Simulation summary

Calculations on triclinic C26H28Cl2CuN4O8 (P-1) with r2SCAN+rVV10 yield a mean Cu spin magnetic moment including the spin polarization it induces of 1 μB.
With r²SCAN, we obtain for hexagonal SrPt3Ag2 (P6/mmm) a NN Pt–Pt separation of 2.74 Å, a shortest Pt–Ag bond length of 2.76 Å and a shortest Sr–Ag bond length of 3.16 Å.
Calculations on tetragonal Cu9ZnAl2 (P4/mmm) with r²SCAN yield a worst-axis ρ0λ of 8.59 ×10⁻¹⁶ Ω m².
Calculations on tetragonal Nb3Ge2 (P4/mbm) with r²SCAN yield a principal component of the electric field gradient at the germanium site of 6.50 ×10²¹ V/m², a Ge quadrupolar asymmetry parameter ηQ of 0.54, a magnitude of the Ge quadrupole coupling constant of 30.8 MHz and a maximum germanium nuclear quadrupole resonance (NQR) frequency of 5.01 MHz.